First-principles data

At the TASK level, orthorhombic Au4 Rb4 S1 Se3 (Imm2) shows an electron effective mass m* of 0.45 m_0.
At the DFT-r2SCAN level, rhombohedral Ge7 Si3 (R3m) shows an electron effective mass m* of 0.23 m_0.